Simulation summary

Formula  Symmetry  System  Functional  Remark  Result
Ru4CoNiAl6  Cmmm, No. 65  +2% biaxial strain in the (001) plane  DFT (PBEsol)  -  E_strained − E_unstrained 10.33 meV per atom; average in-plane stress (σxx + σyy)/2 (tensile > 0) 6.293 GPa
HfMo2N3  P-6m2, No. 187  +1.5% biaxial strain in the (10-10) plane  PET-OMat-S (machine-learned potential)  -  E_strained − E_unstrained 9.155 meV per atom; average in-plane stress (σxx + σyy)/2 (tensile > 0) 8.924 GPa
InGaAlSb3  P3m1  +2.25% uniaxial strain along [1-100]  DFT-LDA  doubtful: it includes the strain energy of another functional's geometry  E_strained − E_unstrained 6.015 meV per atom
V2Se3Te  -  sheet, -1.2% biaxial strain in its plane  MACE-MPA-0 (machine-learned potential)  -  E_strained − E_unstrained 2.565 meV per atom; mean in-plane 2D stress (positive = tensile) -1.056 N/m
WMo2Re2S10  -  sheet, +2.4% biaxial strain in its plane  PET-OMat-S (machine-learned potential)  -  E_strained − E_unstrained 15.25 meV per atom; mean in-plane 2D stress (positive = tensile) 3.288 N/m
Cs2ZrF4Br2  P4/mmm, No. 123  +2% uniaxial strain along [001], other dimensions held  SCAN  doubtful: it includes the strain energy of another functional's geometry  E_strained − E_unstrained 3.581 meV per atom
copper tungsten sulfide  -  sheet, +4% biaxial strain in its plane  PET-OMat-S (machine-learned potential)  -  E_strained − E_unstrained 22.60 meV per atom; mean in-plane 2D stress (positive = tensile) 1.935 N/m
KLiAu2S2  Amm2, No. 38  +1.6% biaxial strain in the (001) plane  r2SCAN+D3(BJ)-ATM  -  E_strained − E_unstrained 1.420 meV per atom; average in-plane stress (σxx + σyy)/2 (tensile > 0) 0.568 GPa
CeCdCuO4  I4mm, No. 107  +1% uniaxial strain along [110]  SevenNet-0 (machine-learned potential)  -  E_strained − E_unstrained 0.940 meV per atom; stress along the uniaxial loading direction (positive for tension) 2.346 GPa
Co3NiSi8  C2/m, No. 12  -1.5% biaxial strain in the (100) plane  PET-OMat-S (machine-learned potential)  -  E_strained − E_unstrained 5.184 meV per atom; average in-plane stress (σxx + σyy)/2 (tensile > 0) -4.197 GPa
Ga8P3NAs4  R3m  +1.5% biaxial strain in the (0001) plane, other dimensions held  HSE06 hybrid DFT  doubtful: it includes the strain energy of another functional's geometry  E_strained − E_unstrained 0.779 meV per atom
IrCoSi2  P21, No. 4  +2.4% biaxial strain in the (001) plane  DFT (PBEsol)  -  E_strained − E_unstrained 13.02 meV per atom; average in-plane stress (σxx + σyy)/2 (tensile > 0) 7.088 GPa